Simulation summary

antimony substituting for a single silicon atom 0.6 Å beneath the nickel-terminated (100) surface of delta-Ni2Si, indexed with b < a < c, Sb off-site after relaxation by RPBE on rescaled rev-vdW-DF2 geometries (remark: the same calculation in rev-vdW-DF2 missed its lab check on pure metals) → segregation energy (from the like site 3.5 Å deep, negative if this site is favored) -1.84 eV
copper (Cu) (No. 225), Cu-site Rh at the (111) ESF by r²SCAN (remark: not checked against measurements) → segregation energy (on the site nearest the fault plane, negative if bound) 0.023 eV, segregation energy (on the lowest site near the fault, negative if bound) 0.008 eV
germanium (Ge) (No. 227), substitutional C solute on the Ge site at a coherent (111) twin boundary, in the q = 0 charge state by PBEsol on rescaled r2SCAN geometries (VASP) (remark: not checked against measurements) → segregation energy (on the site nearest the fault plane, negative if bound) 0.028 eV, segregation energy (on the lowest site near the fault, negative if bound) -0.016 eV
titanium(III) nitride (TiN) (No. 225), F substituting for N at the cation-centred (111) coherent twin boundary by PBEsol on r2SCAN geometries (remark: not checked against measurements; the reference site may not be converged) → segregation energy (on the site nearest the fault plane, negative if bound) -0.002 eV
gold (Au) (No. 225), Mo substituting for Au at an intrinsic stacking fault (ISF) on (111) by PBEsol on r2SCAN geometries (remark: not checked against measurements; this method finds another magnetic state) → segregation energy (on the site nearest the fault plane, negative if bound) 0.116 eV, segregation energy (on the lowest site near the fault, negative if bound) 0.008 eV
Sb in place of one Si atom 3.0 Å below the Co/Si-terminated CoSi(100) surface by BEEF-vdW on rescaled rev-vdW-DF2 geometries (remark: the same calculation in rev-vdW-DF2 missed its lab check on pure metals) → segregation energy (from the like site 4.4 Å deep, negative if this site is favored) -0.14 eV
Hf in place of one Si atom in the top plane of the Si-terminated MnP-type RhSi(011) surface, axes b < a < c by r2SCAN+rVV10 on rescaled rev-vdW-DF2 geometries (remark: the same calculation in rev-vdW-DF2 missed its lab check on pure metals; reference state: a whole plane shifted sideways, so it may depend on the slab's size) → segregation energy (from the like site 4.2 Å deep, negative if this site is favored) -0.80 eV
Pt (Fm-3m), Os on Pt's site at the intrinsic stacking fault on (111) by r²SCAN (remark: not checked against measurements) → segregation energy (on the site nearest the fault plane, negative if bound) 0.009 eV, segregation energy (on the lowest site near the fault, negative if bound) -0.028 eV
substitutional O at the Cu site 1.0 Å below the Al-terminated θ-CuAl2(001) surface, structural relaxation displaces oxygen from the site by BEEF-vdW on rescaled rev-vdW-DF2 geometries (remark: the same calculation in rev-vdW-DF2 missed its lab check on pure metals; reference state: metastable, as the impurity lies lower away from the site) → segregation energy (from the like site 3.5 Å deep, negative if this site is favored) -1.39 eV
zinc monoselenide (ZnSe) (No. 216), substitutional Be solute on the Zn site at a coherent (111) twin boundary, rotational twin, defect charge q = 0 by HSE06 on r2SCAN geometries (remark: not checked against measurements) → segregation energy (on the site nearest the fault plane, negative if bound) 0.018 eV, segregation energy (on the lowest site near the fault, negative if bound) -0.002 eV
W (Im-3m), Pb on W's site at the top of the slip by 1/2[11-1] on (112) by r²SCAN (remark: not checked against measurements) → segregation energy (on the site nearest the fault plane, negative if bound) -1.510 eV
Ir (Fm-3m), As on Ir's site at the intrinsic stacking fault on (111) by r²SCAN (remark: not checked against measurements) → segregation energy (on the site nearest the fault plane, negative if bound) -0.329 eV
gallium monoarsenide (GaAs) (No. 216), Ca substituting for Ga at an intrinsic stacking fault (ISF) on (111), in the q = -1 charge state by r2SCAN (VASP) (remark: not checked against measurements; uncertain by about 0.005 eV from the potential step across the fault) → segregation energy (on the site nearest the fault plane, negative if bound, from the side of the polar fault on which the guest's energy is lower) -0.183 eV
metallic silver (Ag) (No. 225), Rh substituting for Ag at an intrinsic stacking fault (ISF) on (111) by r²SCAN (remark: not checked against measurements) → segregation energy (on the site nearest the fault plane, negative if bound) 0.038 eV, segregation energy (on the lowest site near the fault, negative if bound) 0.000 eV
zinc monoxide (ZnO) (No. 186), I_O at the inversion domain boundary with the IDB* structure on the (10-10) plane, in the q = +1 charge state by r²SCAN (remark: not checked against measurements) → segregation energy (on the site nearest the fault plane, negative if bound) -0.052 eV, segregation energy (on the lowest site near the fault, negative if bound) -0.068 eV
indium mononitride (InN) (No. 186), substitutional P solute on the N site at the (0001) growth fault (I1), in the q = 0 charge state by PBEsol on r2SCAN geometries (remark: not checked against measurements) → segregation energy (on the site nearest the fault plane, negative if bound) -0.066 eV
molybdenum (Mo) (No. 229), Bi_Mo at the unstable stacking fault along the 1/2[1-11] slip path on (110) by r²SCAN (remark: not checked against measurements; the reference site may not be converged) → segregation energy (on the site nearest the fault plane, negative if bound) -1.084 eV, change in the fault energy per 1% of sites (estimated for a dilute random solution) -45.4 mJ/m²
scandium trialuminide (Al3Sc) (No. 221), Co_Sc at the (111) APB, 1/2[1-10] translation across the fault plane by RPBE on r2SCAN geometries (remark: not checked against measurements; the reference site may not be converged; a lower structure may be missing; this method finds another magnetic state) → segregation energy (on the site nearest the fault plane, negative if bound) -0.456 eV
nickel monoaluminide (NiAl) (No. 221), Pt_Ni at the (110) APB, displacement vector 1/2[1-11], after lateral displacement from the ideal structure by PBEsol on r2SCAN geometries (remark: not checked against measurements) → segregation energy (on the site nearest the fault plane, negative if bound) -0.219 eV
indium monophosphide (InP) (No. 216), Fe substituting for In at an intrinsic stacking fault (ISF) on (111), in the q = 0 charge state by HSE06 on r2SCAN geometries (VASP) (remark: not checked against measurements) → segregation energy (on the site nearest the fault plane, negative if bound) -0.006 eV, segregation energy (on the lowest site near the fault, negative if bound) -0.008 eV
zinc telluride (ZnTe) (No. 216), substitutional Sc solute on the Zn site at a coherent (111) twin boundary, rotational twin, defect charge q = +1 by HSE06 on r2SCAN geometries (remark: not checked against measurements) → segregation energy (on the site nearest the fault plane, negative if bound, from the side of the polar fault on which the guest's energy is lower) -0.021 eV, segregation energy (on the lowest site near the fault, negative if bound, from the side of the polar fault on which the guest's energy is lower) -0.027 eV
elemental rhodium (Rh) (No. 225), substitutional Cd solute on the Rh site at a coherent (111) twin boundary by r²SCAN (remark: not checked against measurements) → segregation energy (on the site nearest the fault plane, negative if bound) -0.070 eV
aluminium nitride (AlN) (No. 186), substitutional Se solute on the N site at the (0001) growth fault (I1), in the q = +1 charge state by PBEsol on r2SCAN geometries (remark: not checked against measurements) → segregation energy (on the site nearest the fault plane, negative if bound, from the side of the polar fault on which the guest's energy is lower) -0.016 eV, segregation energy (on the lowest site near the fault, negative if bound, from the side of the polar fault on which the guest's energy is lower) -0.029 eV
Si (Fd-3m), interstitial He at the intrinsic stacking fault on (111), charge 0 by PBEsol on rescaled r2SCAN geometries (VASP) (remark: not checked against measurements) → segregation energy (on the lowest site in the fault, negative if bound) -0.296 eV
elemental ruthenium (Ru) (No. 225), P substituting for Ru at an intrinsic stacking fault (ISF) on (111) by r2SCAN (VASP) (remark: not checked against measurements; the reference site may not be converged) → segregation energy (on the site nearest the fault plane, negative if bound) 0.347 eV, segregation energy (on the lowest site near the fault, negative if bound) -0.022 eV
gallium mononitride (GaN) (No. 186), substitutional Se solute on the N site at the (0001) growth fault (I1), in the q = +1 charge state by PBEsol on r2SCAN geometries (remark: not checked against measurements) → segregation energy (on the site nearest the fault plane, negative if bound, from the side of the polar fault on which the guest's energy is lower) 0.028 eV, segregation energy (on the lowest site near the fault, negative if bound, from the side of the polar fault on which the guest's energy is lower) -0.020 eV
InSb (F-43m), Sn on In's site at the intrinsic stacking fault on (111), charge +1 by HSE06 on r2SCAN geometries (VASP) (remark: not checked against measurements; uncertain by about 0.005 eV from the potential step across the fault) → segregation energy (on the site nearest the fault plane, negative if bound, from the side of the polar fault on which the guest's energy is lower) -0.002 eV
O in place of one Ni atom 0.3 Å below the Ni/Si-terminated NiSi(111) surface, axes b < a < c, O relaxes off the site by BEEF-vdW on rescaled rev-vdW-DF2 geometries (remark: the same calculation in rev-vdW-DF2 missed its lab check on pure metals; reference state: a whole plane shifted sideways, so it may depend on the slab's size) → segregation energy (from the like site 4.0 Å deep, negative if this site is favored) -1.93 eV
gallium monophosphide (GaP) (No. 216), Zr_Ga at the (110) APB, translated along the interface relative to the ideal geometry, total charge +1 by PBEsol on rescaled r2SCAN geometries (VASP) (remark: not checked against measurements; the reference site may not be converged) → segregation energy (on the site nearest the fault plane, negative if bound) 0.341 eV, segregation energy (on the lowest site near the fault, negative if bound) -0.128 eV
Al (Fm-3m), Ir on Al's site at the coherent twin boundary on (111) by r2SCAN (VASP) (remark: not checked against measurements) → segregation energy (on the site nearest the fault plane, negative if bound) 0.002 eV, segregation energy (on the lowest site near the fault, negative if bound) -0.026 eV
zirconium(III) nitride (ZrN) (No. 225), Mg substituting for Zr at the cation-centred (111) coherent twin boundary by PBEsol on r2SCAN geometries (remark: not checked against measurements; the reference site may not be converged) → segregation energy (on the site nearest the fault plane, negative if bound) 0.813 eV, segregation energy (on the lowest site near the fault, negative if bound) -0.051 eV
TaSi2 (P6222), Pd on Ta's site at the stacking fault on (0001), with a shift of 1/6[2-1-10] by PBEsol on r2SCAN geometries (remark: not checked against measurements) → segregation energy (on the site nearest the fault plane, negative if bound) 0.291 eV, segregation energy (on the lowest site near the fault, negative if bound) -0.360 eV